First-principles data

We ran r²SCAN on an O atom (bonded to 4 In and 1 Zn at 2.09 to 2.37 Å) in InGaZnO₄ (amorphous, quench rate = 3 K/ps) (defect-free, quenched sample 7) (remark: such values missed their lab check; a learned potential made the glass; the sign means little, as η is near 1) and found that its nuclear quadrupole coupling constant C_Q of ¹⁷O is 0.75 MHz and its electric-field-gradient (EFG) asymmetry η is 0.91.

When an O atom (bonded to 2 Ga and 1 Zn; to 3 Ga and 1 Zn without the defect; 2.23 Å from the defect) at an O vacancy holding one H (charge +1; as H on metal; the missing O was bonded to 2 Ga and 1 Zn; nearest metals Ga at 1.8 Å, Zn at 2.3 Å, Ga at 2.3 Å, Zn at 3.1 Å and Ga at 3.1 Å) in non-crystalline In–Ga–Zn oxide with [In]:[Ga]:[Zn] = 1:3:6 is calculated with LAK on r2SCAN geometries (remark: such values missed their lab check; a learned potential made the glass), the nuclear quadrupole coupling constant C_Q of ¹⁷O is 4.10 MHz.

We ran LAK on r2SCAN geometries on an O atom (bonded to 1 In, 1 Ga and 1 Zn; 3.30 Å from the defect) at interstitial H (charge +1; as a hydroxyl; nearest metals In at 2.7 Å, Ga at 2.7 Å, In at 2.7 Å, In at 2.8 Å and In at 2.9 Å) in amorphous In-Ga-Zn oxide (In:Ga:Zn = 4:1:1) (remark: such values missed their lab check; a learned potential made the glass) and found that its nuclear quadrupole coupling constant C_Q of ¹⁷O is 5.04 MHz.

When an O atom (bonded to 2 In, 1 Ga and 1 Zn; 3.22 Å from the defect) at interstitial H (charge -1; as H on metal; nearest metals In at 1.7 Å, In at 2.4 Å, In at 3.1 Å, Zn at 3.3 Å and Zn at 3.6 Å) in amorphous In-Ga-Zn oxide (In:Ga:Zn = 4:2:3) is calculated with HSE06 on r2SCAN geometries (remark: such values missed their lab check; a learned potential made the glass; usually not the lowest form at this charge), the nuclear quadrupole coupling constant C_Q of ¹⁷O is -2.42 MHz.

We ran r²SCAN on an O atom (bonded to 1 In and 2 Ga at 1.80 to 2.20 Å) in non-crystalline In–Ga–Zn oxide with [In]:[Ga]:[Zn] = 2:1:1 (defect-free, quenched sample 5) (remark: such values missed their lab check; a learned potential made the glass) and found that its nuclear quadrupole coupling constant C_Q of ¹⁷O is 5.08 MHz and its electric-field-gradient (EFG) asymmetry η is 0.44.

When an O atom (bonded to 3 In; 3.29 Å from the defect) at an O vacancy (charge +2; the missing O was bonded to 4 In; nearest metals In at 2.1 Å, In at 2.3 Å, In at 2.7 Å, In at 2.9 Å and In at 3.2 Å) in non-crystalline In–Ga–Zn oxide with [In]:[Ga]:[Zn] = 10:1:1 is calculated with r²SCAN (remark: such values missed their lab check; a learned potential made the glass), the nuclear quadrupole coupling constant C_Q of ¹⁷O is 4.26 MHz and the electric-field-gradient (EFG) asymmetry η is 0.74.

When an O atom (bonded to 3 Ga; 3.47 Å from the defect) at an O vacancy holding one H (charge +1; as H on metal; the missing O was bonded to 1 In and 2 Ga; nearest metals Ga at 1.9 Å, In at 2.5 Å, Ga at 2.9 Å, Ga at 2.9 Å and Ga at 3.3 Å) in non-crystalline In–Ga–Zn oxide with [In]:[Ga]:[Zn] = 1:4:1 is calculated with LAK on r2SCAN geometries (remark: such values missed their lab check; a learned potential made the glass), the nuclear quadrupole coupling constant C_Q of ¹⁷O is 4.64 MHz.

We ran LAK on r2SCAN geometries on an O atom (bonded to 1 In, 1 Ga and 1 Zn; 2.69 Å from the defect) at interstitial H (charge +1; as a hydroxyl; nearest metals Ga at 2.4 Å, Zn at 2.5 Å, Zn at 2.6 Å, Zn at 2.8 Å and Ga at 2.9 Å) in non-crystalline In–Ga–Zn oxide with [In]:[Ga]:[Zn] = 1:1:2 (remark: such values missed their lab check; a learned potential made the glass; the sign means little, as η is near 1) and found that its nuclear quadrupole coupling constant C_Q of ¹⁷O is -3.38 MHz.

We ran HSE06 on r2SCAN geometries on an O atom (bonded to 3 In and 1 Zn at 2.15 to 2.39 Å) in a-InZnO (In:Zn = 5:1) (defect-free, quenched sample 2) (remark: such values missed their lab check; a learned potential made the glass) and found that its nuclear quadrupole coupling constant C_Q of ¹⁷O is 1.72 MHz.

When an O atom (bonded to 4 In; 3.02 Å from the defect) at an O vacancy holding one H (charge +1; as H on metal; the missing O was bonded to 3 In; nearest metals In at 1.6 Å, In at 2.2 Å, In at 2.4 Å, In at 3.1 Å and In at 3.8 Å) in amorphous In₂O₃ is calculated with HSE06 on r2SCAN geometries (remark: such values missed their lab check; a learned potential made the glass; includes a lasting rearrangement of the glass), the nuclear quadrupole coupling constant C_Q of ¹⁷O is 2.23 MHz.

We ran LAK on r2SCAN geometries on an O atom (bonded to 3 Ga and 1 Zn at 1.93 to 2.09 Å) in amorphous In-Ga-Zn oxide (In:Ga:Zn = 1:3:2) (defect-free, quenched sample 2) (remark: such values missed their lab check; a learned potential made the glass; the sign means little, as η is near 1) and found that its nuclear quadrupole coupling constant C_Q of ¹⁷O is 1.64 MHz.

We ran LAK on r2SCAN geometries on an O atom (bonded to 2 In and 1 Ga at 1.84 to 2.20 Å) in a-InGaO (In:Ga = 3:1) (defect-free, quenched sample 3) (remark: such values missed their lab check; a learned potential made the glass) and found that its nuclear quadrupole coupling constant C_Q of ¹⁷O is 5.53 MHz.

We ran HSE06 on r2SCAN geometries on an O atom (bonded to 2 In and 1 Zn; 3.23 Å from the defect) at interstitial H (charge -1; as a hydroxyl; nearest metals In at 2.6 Å, In at 2.7 Å, In at 2.7 Å, Zn at 2.9 Å and Zn at 3.1 Å) in amorphous In-Zn oxide (In:Zn = 1:1) (remark: such values missed their lab check; a learned potential made the glass; metals trap two of the electrons, and in HSE06 such forms are almost never as stable as charge +1; includes a lasting rearrangement of the glass) and found that its nuclear quadrupole coupling constant C_Q of ¹⁷O is 5.31 MHz.

When an O atom (bonded to 1 In, 1 Ga and 2 Zn at 1.84 to 2.37 Å) in non-crystalline In–Ga–Zn oxide with [In]:[Ga]:[Zn] = 1:1:4 (defect-free, quenched sample 2) is calculated with HSE06 on r2SCAN geometries (remark: such values missed their lab check; a learned potential made the glass), the nuclear quadrupole coupling constant C_Q of ¹⁷O is 3.27 MHz.

We ran LAK on r2SCAN geometries on an O atom (bonded to 1 In, 2 Ga and 1 Zn; 3.96 Å from the defect) at interstitial H (charge -1; as a hydroxyl; nearest metals Ga at 2.4 Å, Zn at 2.5 Å, Zn at 2.5 Å, In at 2.6 Å and Ga at 2.8 Å) in amorphous In-Ga-Zn oxide (In:Ga:Zn = 1:2:1) (remark: such values missed their lab check; a learned potential made the glass; metals trap two of the electrons, and in HSE06 such forms are almost never as stable as charge +1) and found that its nuclear quadrupole coupling constant C_Q of ¹⁷O is -2.13 MHz.

When an O atom (bonded to 2 In and 2 Zn; 2.51 Å from the defect) at interstitial H (charge -1; as a hydroxyl; nearest metals Zn at 2.0 Å, Zn at 2.2 Å, Zn at 2.6 Å, In at 2.6 Å and Zn at 2.7 Å) in a-InZnO (In:Zn = 1:3) is calculated with HSE06 on r2SCAN geometries (remark: such values missed their lab check; a learned potential made the glass; it may ionize in a larger cell; metals trap two of the electrons, and in HSE06 such forms are almost never as stable as charge +1), the nuclear quadrupole coupling constant C_Q of ¹⁷O is 1.94 MHz.

When an O atom (bonded to 2 Ga and 1 Zn at 1.83 to 1.94 Å) in amorphous In-Ga-Zn oxide (In:Ga:Zn = 3:2:1) (defect-free, quenched sample 2) is calculated with LAK on r2SCAN geometries (remark: such values missed their lab check; a learned potential made the glass), the nuclear quadrupole coupling constant C_Q of ¹⁷O is 4.34 MHz.

When an O atom (bonded to 1 In and 2 Ga at 1.80 to 2.14 Å) in a-InGaO (In:Ga = 1:1) (defect-free, quenched sample 4) is calculated with r²SCAN (remark: such values missed their lab check; a learned potential made the glass), the nuclear quadrupole coupling constant C_Q of ¹⁷O is 5.91 MHz and the electric-field-gradient (EFG) asymmetry η is 0.24.

When an O atom (bonded to 3 In and 1 Ga; to 2 In and 1 Ga without the defect; 3.51 Å from the defect) at an O vacancy (charge 0; the missing O was bonded to 1 In, 1 Ga and 2 Zn; nearest metals Ga at 1.7 Å, In at 1.9 Å, Zn at 2.4 Å, Zn at 2.9 Å and Zn at 2.9 Å) in non-crystalline In–Ga–Zn oxide with [In]:[Ga]:[Zn] = 3:1:2 is calculated with r²SCAN (remark: such values missed their lab check; a learned potential made the glass; includes a lasting rearrangement of the glass), the nuclear quadrupole coupling constant C_Q of ¹⁷O is -2.44 MHz and the electric-field-gradient (EFG) asymmetry η is 0.73.

We ran r²SCAN on an O atom (bonded to 4 Zn; 2.98 Å from the defect) at an O vacancy (charge 0; the missing O was bonded to 4 Zn; nearest metals Zn at 1.4 Å, Zn at 1.7 Å, Zn at 2.1 Å, Zn at 2.5 Å and Zn at 3.6 Å) in a-InZnO (In:Zn = 1:5) (remark: such values missed their lab check; a learned potential made the glass) and found that its nuclear quadrupole coupling constant C_Q of ¹⁷O is 1.78 MHz and its electric-field-gradient (EFG) asymmetry η is 0.32.

We ran LAK on r2SCAN geometries on an O atom (bonded to 2 In and 1 Ga at 1.85 to 2.19 Å) in non-crystalline In–Ga–Zn oxide with [In]:[Ga]:[Zn] = 2:2:1 (defect-free, quenched sample 1) (remark: such values missed their lab check; a learned potential made the glass) and found that its nuclear quadrupole coupling constant C_Q of ¹⁷O is 3.20 MHz.